compound, symmetry, case, method, remark, orientationally averaged effective hole mass (harmonic average) [mₑ]
N, P-1, -1.5% [010] uniaxial strain, GAM, doubtful, 5.133